r²SCAN ΔSCF run on silicon, S_Si-Al_Si associate, charge +1, atom: Si with 3 Si at 2.35 to 2.37 Å and 1 S at 2.39 Å, 2.4 Å from the defect (remark: such values missed their lab check; one k-point can split like atoms by about 0.3 eV; the frozen core may make Si's shifts 10 to 20% too large; less sure, as charge may have moved towards the hole) finished: Si 2p core-electron binding energy shift (ΔCEBE) relative to the pristine lattice = 1.29 eV, screening contribution to the Si 2p binding-energy shift with respect to the pristine crystal = -0.06 eV
r²SCAN ΔSCF on HSE06 geometries run on nitrogen-containing SiO2 on the ±(0001) surfaces of 4H-SiC, Si atom (bonded to 4 C at 1.85 to 1.91 Å; 3.6 Å from the defect's centre; 5.7 Å into the 4H-SiC from the interface at the Si face (0001) of 4H-SiC) at interstitial H (charge -1; 7.1 Å into the 4H-SiC from the interface at the C face (000-1) of 4H-SiC) in a stack (remark: atoms' shifts narrowly missed their lab check; one small model of the interface; the frozen core made Si's shifts 12% too large in test molecules) finished: Si 2p core-level shift (CLS) referenced to the same atom in the defect-free cell = -0.39 eV
r²SCAN ΔSCF on HSE06 geometries run on SiO2 on (001) silicon (model 2), Si atom (bonded to 4 Si at 2.39 to 2.56 Å; 1.4 Å from the defect's centre; 1.0 Å into the Si from the interface) at an O vacancy (charge 0; 0.2 Å into the amorphous SiO2 from the interface) in a stack (remark: atoms' shifts narrowly missed their lab check; one small model of the interface; the frozen core made Si's shifts 12% too large in test molecules) finished: Si 2p core-level shift (CLS) referenced to the same atom in the defect-free cell = -0.73 eV
r²SCAN ΔSCF on HSE06 geometries run on Si3N4 on the polar faces of Al0.25Ga0.75N, Si atom (bonded to 4 N at 1.70 to 1.80 Å; 1.8 Å from the defect's centre; 2.6 Å into the amorphous Si3N4 from the interface at the metal face (0001) of Al0.25Ga0.75N) at an N dangling bond (backed by two Si) (charge -1; 3.2 Å into the amorphous Si3N4 from the interface at the metal face (0001) of Al0.25Ga0.75N) in a stack (remark: atoms' shifts narrowly missed their lab check; one small model of the interface; the defect has rebonded away from its first site; the frozen core made Si's shifts 12% too large in test molecules) finished: Si 2p core-level shift (CLS) referenced to the same atom in the defect-free cell = -0.83 eV
HSE06 ΔSCF on r²SCAN geometries run on 4H-SiC in P63mc, Ga on Si's site, 4H polytype, charge -1, on the Si site with 4 C at 1.89 to 1.90 Å, atom: Si with 4 C at 1.84 to 1.90 Å, 3.1 Å from the defect (remark: such values missed their lab check; the frozen core may make Si's shifts 10 to 20% too large) finished: Si 2p XPS chemical shift vs. the equivalent site in the defect-free crystal = -0.51 eV, Si 2p core-level binding energy shift relative to the average over Si sites in the perfect crystal = -0.49 eV
r²SCAN ΔSCF run on Ru(0001)/a-SiO2/Ru(0001) stack with 1.1 extra O atoms per nm², Si atom (bonded to 3 O at 1.60 to 1.62 Å and 1 F at 1.61 Å; bonded to the added F; 2.9 Å into the amorphous SiO2 from the electrode's outer plane) at F on O's site (2.4 Å into the amorphous SiO2 from the electrode's outer plane) in a stack (remark: atoms' shifts narrowly missed their lab check; one small model of the interface; the shift's zero is unsure by a few tenths of an eV; the frozen core made Si's shifts 12% too large in test molecules) finished: Si 2p binding energy minus its average over sites 3 to 5.5 Å from the metal in amorphous SiO2 without the defect = -0.36 eV
PBEsol ΔSCF on HSE06 geometries run on SiO2-covered Si3N4 (model 2), Si atom (bonded to 3 N at 1.87 to 1.97 Å; 0.0 Å from the defect's centre; 2.3 Å into the amorphous Si3N4 from the interface) at a Si dangling bond (backed by three N) (charge -1; 2.3 Å into the amorphous Si3N4 from the interface) in a stack (remark: atoms' shifts narrowly missed their lab check; one small model of the interface; the frozen core made Si's shifts 12% too large in test molecules) finished: Si 2p core-level shift (CLS) referenced to the same atom in the defect-free cell = -2.01 eV, initial-state component of the Si 2p CLS vs. the same atom in the defect-free cell = -1.79 eV, final-state component of the Si 2p CLS vs. the same atom in the defect-free cell = -0.22 eV
PBEsol ΔSCF on r²SCAN geometries run on low quartz (silica), C_Si, charge 0, atom: Si with 4 O at 1.62 to 1.64 Å, 2.9 Å from the defect (remark: such values missed their lab check; the frozen core may make Si's shifts 10 to 20% too large) finished: Si 2p core-electron binding energy shift (ΔCEBE) relative to the pristine lattice = 0.23 eV